Simulation summary

compound & symmetry & case & functional & remark & ρ$_{res}$ [μΩ cm] & concentration-normalised residual resistivity of the defects [μΩ cm per % of sites] \\
\hline
Mo & No. 229 & B atoms randomly occupying interstitial sites, defect-to-lattice-site ratio 3.0:100, frozen ions, orientationally averaged & PBEsol + Kubo-Greenwood & not checked against measurements & 16.3 & 5.4 \\